Simulation summary

## CsBiSTe [R3m]
PET-OMat-S (machine-learned potential) results
formation energy: -0.68 eV atom⁻¹

## Mg3Pd2Ag3 [P-62m]
r2SCAN+SOC results
calculated band gap E_g: 0.00 eV

## orthorhombic HfNb2P [Cmcm, orthorhombic]
r2SCAN+SOC results
electronic density of states near the Fermi level (within about 0.2 eV): 0.402 states/eV per atom

## triclinic Sn3Si4C3 [P1, triclinic], neutral C vacancy (site 3 of 3), 30-atom cell
DFT-LDA results
electronic density of states near the Fermi level (within about 0.4 eV): 0.200 states/eV per atom

## CBiO3, neutral C vacancy in a sheet, 40-atom cell
HSE06 hybrid DFT results
remark: doubtful
ionization energy: 5.15 eV

## orthorhombic Ru3AuAl4 [Pmmm, orthorhombic], Al-site Si (next to 6 Al and 8 Ru), 1 in 16
r2SCAN-L results
remark: doubtful: it includes the strain energy of another functional's geometry
ΔE_sub: 0.52 eV

## PdIn [Pm-3m], Sc substituting for In, 1 in 16
r2SCAN+SOC results
electronic density of states near the Fermi level (within about 0.4 eV): 0.352 states/eV per atom

## WMo3S8 [P-6m2], neutral S vacancy (site 4 of 4), 48-atom cell, from the pure elements
rev-vdW-DF2 results
ΔE_f: 3.25 eV